Calculated properties

A fluorine–nitrogen defect pair (F$_\text{O}$–N$_\text{O}$) in rhombohedral perovskite lanthanum aluminium oxide (net charge 0 e) was studied in r2SCAN meta-GGA (remark: such values missed their lab check, which had only other elements), where its initial-state La 3d binding-energy shift from the perfect crystal (one atom 3.5 Å from the defect's centre, the higher in value of 2 sorts there) equals -0.15 eV and its initial-state La 3d binding-energy shift from the perfect crystal (one atom 3.6 Å from the defect's centre) equals 0.02 eV.